{"compound": "breaking of the Si-N bond of the SiN_x model cluster Si(NHSiH3)2F-NHSiH3 by the HF/H3O⁺ pair in water", "system": "3 further explicit waters, etchant at 1 mol/L, its parts already together, associative path", "method": "ωB97M-V/SMD//B3LYP-D4", "remark": "this method missed its lab check", "electronic energy of TS3 (Si–O bond formation) relative to separated reactants [kJ/mol]": -96.4, "electronic energy of the adduct formed as the fourth intermediate, taking the reactants at infinite separation as zero [kJ/mol]": -137.2, "electronic energy of TS4 (H transfer) relative to the separated reactants [kJ/mol]": -122.8, "ΔE_elec of the adduct Int5 relative to infinitely separated reactants [kJ/mol]": -124.1, "electronic energy of the fifth transition state relative to the separated reactants (2 H transfers) [kJ/mol]": -114.7, "electronic energy of the sixth intermediate relative to the separated reactants (adduct) [kJ/mol]": -173.7}
{"compound": "niobium arsenide (NbAs)", "space_group": "I4_1md", "system": "freestanding 0.59-nm-thick (001)-oriented thin film, 4 atomic layers, unlike faces with the top one Nb-terminated, with 8.3 O atoms/nm² adsorbed in an ordered layer on the top face", "method": "r²SCAN", "separation of atomic planes 1 and 2 from the top after relaxation [Å]": 1.236, "separation of atomic planes 2 and 3 from the top after relaxation [Å]": 1.912, "separation of atomic planes 3 and 4 from the top after relaxation [Å]": 1.044}
{"compound": "4H-SiC", "space_group": "P63mc", "system": "P on Si's site next to interstitial C, 4H polytype, charge +1, spin 1, on the hexagonal site of Si, about Cs symmetry, nucleus: C with 4 Si at 1.85 to 1.89 Å, 2.73 Å from the atom with the most spin, mean of 2 alike", "method": "r2SCAN on HSE06 geometries", "spin density integrated over the atom's Voronoi cell [electrons]": 0.038}
{"compound": "gas-phase ion-pair dissociation e⁻ + SiCl2(SH) → SiCl(SH)⁺ + Cl⁻ + e⁻", "method": "ωB97M-V//ωB97X-D3(BJ)", "remark": "not checked against measurements", "thermochemical threshold at 0 K [eV]": 8.22}
{"compound": "gas-phase reaction MoOF4 + Si(OSiH3)3 → MoOF3 + SiF(OSiH3)3", "system": "second reactant: a molecular model of an E′ centre, which is a threefold Si with an unpaired electron; surface modeled: silica", "method": "CCSD(T)//ωB97X-D3(BJ)", "remark": "not checked against measurements", "heat of reaction ΔH at 298 K [kJ/mol]": -262.6}
{"compound": "rhodium interstitial in hydrogenated SiCN glass, 39 at.% hydrogen", "system": "charge +1, mean over cells", "method": "PBEsol on r2SCAN geometries", "remark": "not checked against measurements; the glass is a bond-switching model; a lower path may be missing", "barrier to diffuse 10 Å from its lowest-energy site [eV]": 2.68}
{"compound": "amorphous mixed oxide of indium, gallium and zinc in the atomic proportions 1:1:4", "system": "O atom (bonded to 1 In and 2 Ga; 2.80 Å from the defect) at an O vacancy holding one H (charge -1; as H on metal; the missing O was bonded to 1 In, 1 Ga and 1 Zn; nearest metals Ga at 2.0 Å, In at 2.1 Å, Zn at 2.4 Å, In at 3.2 Å and Zn at 3.5 Å)", "method": "HSE06 on r2SCAN geometries", "remark": "such values missed their lab check; a learned potential made the glass; it may ionize in a larger cell; metals trap two of the electrons, and in HSE06 such forms are almost never as stable as charge +1", "¹⁷O QCC (C_Q) [MHz]": 5.69}
{"compound": "amorphous InGaZnO4 (cooled at 3 K/ps)", "system": "H atom (neighbours Zn at 1.77 Å (which has 4 O), Ga at 2.09 Å (4 O); nearest O at 2.22 and 2.26 Å) with the most spin in its sphere at interstitial H (charge 0; as H on metal; nearest metals Zn at 1.8 Å, Ga at 2.1 Å, Ga at 2.4 Å, Ga at 2.6 Å and Ga at 3.3 Å)", "method": "LAK on r2SCAN geometries", "remark": "a learned potential made the glass; the structure isn't a minimum in HSE06; this form is never the stable one in HSE06", "s contribution to the local spin moment in the PAW sphere [electrons]": 0.250}
{"compound": "ruthenium aluminide (RuAl)", "space_group": "Pm-3m", "system": "cleavage along the (210) plane, cut between atomic planes 0.67 Å apart, with Ru outermost on one side and Al on the other", "method": "r²SCAN", "dangling-bond density of the as-cut surface [per nm²]": 70.5, "elastic stiffness C′_33 (x′_3 along the plane normal) [GPa]": 371}
{"compound": "the gas-phase dissociative ionization e⁻ + GaOF → GaF + O⁺ + 2 e⁻", "method": "B2GP-PLYP-D3(BJ)//ωB97X-D3(BJ)", "remark": "not checked against measurements", "thermochemical threshold at 0 K [eV]": 16.54}
{"compound": "fluorinated β-Ga2O3(010) with 11.6×10¹⁴ F/cm²", "system": "reaction Ga(OH)3* → Ga vacancy + Ga(OH)3(g) at a top Ga atom (originally bonded to 3 F and 2 O), 1.37 nm² cell", "method": "r2SCAN+rVV10", "remark": "not checked against measurements; a state may be metastable; the surface is metastable, as it has a lower form", "etch product desorption energy [eV]": 5.62}
{"compound": "gas-phase electron-impact dissociative ionization e + TeHI → TeI⁺ + H + 2e", "method": "ωB97M-V//ωB97X-D3(BJ)", "remark": "not checked against measurements", "thermochemical threshold at 0 K [eV]": 10.98}